First-principles data

| formula | symmetry | functional | result |
|---|---|---|---|
| Li<sub>3</sub>Ti<sub>4</sub>O<sub>8</sub> | Cm | r2SCAN | spectral width of the transparent region above the lowest plasmon frequency 0.00 eV; hyperbolic window width ΔE 0.65 eV; CIELAB chroma C*<sub>ab</sub> 19; lightness in CIE L*a*b* colour space 65; a* (CIE 1976 L*a*b*) -16; b* (yellowness/blueness) 10 |
| In<sub>3</sub>SnO<sub>6</sub> | R3 | r²SCAN+rVV10 | spectral width of the transparent region above the lowest plasmon frequency 3.12 eV; hyperbolic window width ΔE 0.00 eV; CIELAB chroma C*<sub>ab</sub> 22; lightness in CIE L*a*b* colour space 15; a* (CIE 1976 L*a*b*) 10; b* (yellowness/blueness) -19 |
| Sc3HfTiN5 | R3m | r2SCAN | spectral width of the transparent region above the lowest plasmon frequency 0.00 eV; hyperbolic window width ΔE 0.00 eV; CIELAB chroma C*<sub>ab</sub> 37; lightness in CIE L*a*b* colour space 46; a* (CIE 1976 L*a*b*) 37; b* (yellowness/blueness) 2 |
| RbO2 | I4/mmm | r²SCAN+rVV10 | spectral width of the transparent region above the lowest plasmon frequency 4.21 eV; CIELAB chroma C*<sub>ab</sub> 1; lightness in CIE L*a*b* colour space 25; a* (CIE 1976 L*a*b*) -1; b* (yellowness/blueness) 0.0; lowest plasma energy E<sub>p</sub> over electric-field directions 0.13 eV |
| Ba<sub>3</sub>AgBi<sub>4</sub>O<sub>12</sub> | Im-3 | r2SCAN | spectral width of the transparent region above the lowest plasmon frequency 0.66 eV; hyperbolic window width ΔE 0.00 eV; CIELAB chroma C*<sub>ab</sub> 23; lightness in CIE L*a*b* colour space 29; a* (CIE 1976 L*a*b*) -9; b* (yellowness/blueness) -21 |
| ZnSc<sub>8</sub>Ti<sub>9</sub>N<sub>18</sub> | R3m | r2SCAN | spectral width of the transparent region above the lowest plasmon frequency 0.00 eV; hyperbolic window width ΔE 0.00 eV; CIELAB chroma C*<sub>ab</sub> 7; lightness in CIE L*a*b* colour space 51; a* (CIE 1976 L*a*b*) -4; b* (yellowness/blueness) -6 |
| Cs8Pt | I4/m | r2SCAN | spectral width of the transparent region above the lowest plasmon frequency 0.00 eV; hyperbolic window width ΔE 0.00 eV; CIELAB chroma C*<sub>ab</sub> 21; lightness in CIE L*a*b* colour space 38; a* (CIE 1976 L*a*b*) 20; b* (yellowness/blueness) -7 |
| Tm<sub>2</sub>HfN<sub>3</sub> | Immm | r2SCAN | spectral width of the transparent region above the lowest plasmon frequency 0.77 eV; hyperbolic window width ΔE 0.00 eV; CIELAB chroma C*<sub>ab</sub> 67; lightness in CIE L*a*b* colour space 55; a* (CIE 1976 L*a*b*) 61; b* (yellowness/blueness) 29 |
| La3Mg2N4 | R-3m | r²SCAN+rVV10 | spectral width of the transparent region above the lowest plasmon frequency 0.85 eV; hyperbolic window width ΔE 0.69 eV; CIELAB chroma C*<sub>ab</sub> 16; lightness in CIE L*a*b* colour space 44; a* (CIE 1976 L*a*b*) -6; b* (yellowness/blueness) -15 |
| La<sub>2</sub>MgS<sub>3</sub> | P-3m1 | r²SCAN+rVV10 | spectral width of the transparent region above the lowest plasmon frequency 0.00 eV; hyperbolic window width ΔE 0.99 eV; CIELAB chroma C*<sub>ab</sub> 32; lightness in CIE L*a*b* colour space 60; a* (CIE 1976 L*a*b*) 16; b* (yellowness/blueness) 27 |
| Na<sub>2</sub>Cu<sub>3</sub>Se<sub>3</sub> | Cmcm | r²SCAN+rVV10 | spectral width of the transparent region above the lowest plasmon frequency 1.42 eV; hyperbolic window width ΔE 1.47 eV; CIELAB chroma C*<sub>ab</sub> 16; lightness in CIE L*a*b* colour space 34; a* (CIE 1976 L*a*b*) 3; b* (yellowness/blueness) -16 |
| BaAg<sub>3</sub>Se<sub>3</sub> | Cmcm | r2SCAN | spectral width of the transparent region above the lowest plasmon frequency 0.36 eV; hyperbolic window width ΔE 0.33 eV; CIELAB chroma C*<sub>ab</sub> 18; lightness in CIE L*a*b* colour space 43; a* (CIE 1976 L*a*b*) -1; b* (yellowness/blueness) -18 |